With DFT-r2SCAN, we obtain for the (110) surface of CuFeHf2 in Fm-3m, No. 225 (4.5 Å thin film) a net magnetization of 0.05 Bohr magnetons per atom.

Calculations on the (100) surface of VTiO4 in I41md, No. 109 (9.7 Å thin film) with DFT-r2SCAN yield a net magnetization of 0.17 Bohr magnetons per atom.

Calculations on the (110) surface of GdHg in Pm-3m (7.8 Å film) with DFT-PBEsol yield a net magnetization of 3.68 Bohr magnetons per atom.

Calculations on the (100) surface of IrFe7 in I4/mmm, No. 139 (4.0 Å thin film) with PBEsol+SOC yield a net magnetization of 2.51 Bohr magnetons per atom.

With DFT-HSE06, we obtain for Mn3B2 in P4/mbm, No. 127 a net magnetization of 1.46 Bohr magnetons per atom.

With r2SCAN+rVV10, we obtain for the (110) surface of Al5CoRu4 in P4/mmm, No. 123 (6.3 Å thin film) a net magnetization of 0.18 Bohr magnetons per atom.

With DFT-r2SCAN, we obtain for Fe6CrMo2Mn3 in Immm (remark: doubtful) a net magnetization of 1.45 Bohr magnetons per atom.

With DFT-PBEsol, we obtain for the (11-20) surface of Cu4Co3 in R3m, No. 160 (3.7 Å thin film) a net magnetization of 0.79 Bohr magnetons per atom.

With DFT-r2SCAN, we obtain for Zr2VMnGe2 in P-4m2 (remark: doubtful) a net magnetization of 0.21 Bohr magnetons per atom.

With DFT-HSE06, we obtain for the (010) surface of CaMnF6 in C2/m (11.4 Å film) a net magnetization of 0.38 Bohr magnetons per atom.

With vdW-DF2, we obtain for the (0001) surface of Co2Fe7 in P-3m1, No. 164 (14.6 Å thin film) a net magnetization of 2.42 Bohr magnetons per atom.

With DFT-r2SCAN, we obtain for AuCoFe2N in P4/mmm, No. 123 a net magnetization of 1.43 Bohr magnetons per atom.

With DFT-PBEsol, we obtain for the (11-20) surface of Ni3Co3Ru in R3m, No. 160 (3.8 Å thin film) a net magnetization of 1.08 Bohr magnetons per atom.

With DFT-r2SCAN, we obtain for the (100) surface of Ga5Mn2Ti in I4/mmm, No. 139 (7.6 Å thin film) a net magnetization of 0.93 Bohr magnetons per atom.

With DFT-r2SCAN, we obtain for the (110) surface of Pt5Fe in P4/mmm, No. 123 (7.7 Å thin film) a net magnetization of 0.74 Bohr magnetons per atom.

Calculations on VH4O2I2 in C2/m, No. 12 with AM05 yield a net magnetization of 0.33 Bohr magnetons per atom.

With N12, we obtain for the (10-10) surface of Fe3Zr2Si in P63/mmc, No. 194 (12.8 Å thin film) a net magnetization of 0.69 Bohr magnetons per atom.

With DFT-PBEsol, we obtain for the (100) surface of Fe2Na2OSe2 in I4/mmm, No. 139 (4.0 Å thin film) a net magnetization of 1.13 Bohr magnetons per atom.

Calculations on VH4O2ICl in Cm, No. 8 with LDA+U (remark: not the ground state) yield a net magnetization of 0.33 Bohr magnetons per atom.

With DFT-PBEsol, we obtain for Cu2NiCo in P-6m2, No. 187 a net magnetization of 0.43 Bohr magnetons per atom.

With DFT-r2SCAN, we obtain for the (001) surface of Ni6Ir2Mn in P-1, No. 2 (5.4 Å thin film) (remark: not the ground state) a net magnetization of 1.04 Bohr magnetons per atom.

With DFT-r2SCAN, we obtain for the (11-20) surface of BiMnCsCl6 in P312, No. 149 (3.4 Å thin film) a net magnetization of 0.56 Bohr magnetons per atom.

Calculations on PtNiCu2 in P4mm with WC (remark: doubtful) yield a net magnetization of 0.00 Bohr magnetons per atom.

Calculations on the (110) surface of ZnCoMn2 in F-43m, No. 216 (8.0 Å thin film) with DFT-HSE06 yield a net magnetization of 2.36 Bohr magnetons per atom.